HSE06+BSE run on CH3F2NOS (P-1, no. 2), at 0.5 GPa finished: lowest direct exciton binding energy = 2.988 eV, E_opt (first bright exciton) = 5.463 eV, refractive index at λ = 589 nm from the Bethe–Salpeter equation = 1.625
HSE06+BSE run on lithium hexafluorostannate (P312, no. 149) finished: lowest direct exciton binding energy = 2.413 eV, E_opt (first bright exciton) = 5.301 eV, refractive index at λ = 589 nm from the Bethe–Salpeter equation = 1.529
HSE06+BSE run on silver tetracyanoborate (P-43m, no. 215), -1.6% uniaxial strain along [001] finished: lowest direct exciton binding energy = 1.915 eV, E_opt (first bright exciton) = 4.318 eV, refractive index at λ = 589 nm from the Bethe–Salpeter equation = 1.712
HSE06+BSE run on C5N4 (R3c, no. 161) finished: lowest direct exciton binding energy = 3.297 eV, E_opt (first bright exciton) = 5.396 eV, refractive index at λ = 589 nm from the Bethe–Salpeter equation = 1.665
HSE06+BSE run on SrCaW2O8 (I-4, no. 82) finished: lowest direct exciton binding energy = 1.736 eV, E_opt (first bright exciton) = 4.582 eV, refractive index at λ = 589 nm from the Bethe–Salpeter equation = 1.981
HSE06+BSE run on Ag2AlF5 (Immm, no. 71) finished: lowest direct exciton binding energy = 1.520 eV
HSE06+BSE run on C2H4N2O2 (P2_1/c, no. 14) finished: lowest direct exciton binding energy = 1.905 eV, E_opt (first bright exciton) = 4.244 eV, refractive index at λ = 589 nm from the Bethe–Salpeter equation = 1.812
HSE06+BSE run on dimagnesium silicate (P-3m1, no. 164), -1.5% uniaxial strain along [1-100] finished: lowest direct exciton binding energy = 0.770 eV, reflectance (589 nm) = 7.150 %, refractive index n (λ = 589 nm) = 1.730 [experimental value: unstrained Mg2SiO4 (olivine): refractive index = 1.651 (at 589 nm, mean index)]
HSE06+BSE run on xenotime-type lutetium(III) phosphate (remark: doubtful) finished: lowest direct exciton binding energy = 2.857 eV, E_opt (first bright exciton) = 5.190 eV, onset of the high-absorption region (α ≥ 10/μm) = 5.254 eV, reflectance (589 nm) = 8.540 %, refractive index n (λ = 589 nm) = 1.826 [experimental value: refractive index = 1.855 (at 589 nm, along c)]
HSE06+BSE run on orthorhombic lanthanum orthotantalate, +2.25% shear strain between [001] and [100] (remark: doubtful) finished: lowest direct exciton binding energy = 0.428 eV, refractive index at λ = 589 nm from the Bethe–Salpeter equation = 2.244
HSE06+BSE run on CaMoO4 (P4/nbm) finished: lowest direct exciton binding energy = 1.530 eV, E_opt (first bright exciton) = 3.502 eV, reflectance (589 nm) = 12.69 %, refractive index n (λ = 589 nm) = 2.107 [experimental value: CaMoO4 (powellite, tetragonal, I41/a): refractive index = 1.974 (at 589 nm)]
HSE06+BSE run on PSF3 (Pmn21) finished: lowest direct exciton binding energy = 2.550 eV, E_opt (first bright exciton) = 3.750 eV, refractive index at λ = 589 nm from the Bethe–Salpeter equation = 1.594
HSE06+BSE run on CsKI2O6 (Pm), -0.75% biaxial strain in the (001) plane finished: lowest direct exciton binding energy = 0.681 eV, E_opt (first bright exciton) = 3.443 eV, refractive index at λ = 589 nm from the Bethe–Salpeter equation = 1.950
HSE06+BSE run on YLuH2O2S2 (Pm, no. 6), +2.4% biaxial strain in the (001) plane (remark: doubtful) finished: lowest direct exciton binding energy = 0.519 eV
HSE06+BSE run on TeO2H2 (P4/mmm, no. 123), on the lattice of TeO2F2 finished: lowest direct exciton binding energy = 0.916 eV, E_opt (first bright exciton) = 2.465 eV
HSE06+BSE run on CsRbLi2Br4 (Imm2) finished: lowest direct exciton binding energy = 0.664 eV, E_opt (first bright exciton) = 4.654 eV, refractive index at λ = 589 nm from the Bethe–Salpeter equation = 1.835
HSE06+BSE run on MgSnP2O8 (C2/m, no. 12), +1% biaxial strain in the (010) plane, other dimensions held finished: lowest direct exciton binding energy = 0.724 eV, refractive index at λ = 589 nm from the Bethe–Salpeter equation = 1.786
HSE06+BSE run on zinc fluorotitanate (P-31c, no. 163) finished: lowest direct exciton binding energy = 2.431 eV, E_opt (first bright exciton) = 4.620 eV, refractive index at λ = 589 nm from the Bethe–Salpeter equation = 1.681
HSE06+BSE run on C14H10 (P21), at 3 GPa finished: lowest direct exciton binding energy = 0.751 eV, refractive index at λ = 589 nm from the Bethe–Salpeter equation = 2.199
HSE06+BSE run on SeO2 (Pmc21) finished: lowest direct exciton binding energy = 1.234 eV, E_opt (first bright exciton) = 4.281 eV, refractive index at λ = 589 nm from the Bethe–Salpeter equation = 2.109 [experimental value: SeO2 (P42/mbc): refractive index = 1.76 (at 589 nm)]
HSE06+BSE run on krypton (Fm-3m, no. 225) finished: lowest direct exciton binding energy = 2.006 eV, E_opt (first bright exciton) = 6.645 eV, refractive index at λ = 589 nm from the Bethe–Salpeter equation = 1.480 [experimental value: Kr (solid, Fm-3m): exciton binding energy = 1.53 eV (depends on the exciton model applied), refractive index = 1.346 (at 546.1 nm, solid at the triple point)]
HSE06+BSE run on SnCl2F (I4/mmm, no. 139) finished: lowest direct exciton binding energy = 0.867 eV, E_opt (first bright exciton) = 2.441 eV
HSE06+BSE run on GeBrF3 (Cmc2_1, no. 36), at 3 GPa finished: lowest direct exciton binding energy = 1.873 eV, refractive index at λ = 589 nm from the Bethe–Salpeter equation = 1.698
G0W0+BSE run on indium orthoniobate (P2/c, no. 13), +1.5% uniaxial strain along [010], other dimensions held finished: lowest direct exciton binding energy = 0.524 eV, E_opt (first bright exciton) = 4.804 eV, onset of the high-absorption region (α ≥ 10/μm) = 4.726 eV, reflectance (589 nm) = 15.22 %, refractive index n (λ = 589 nm) = 2.279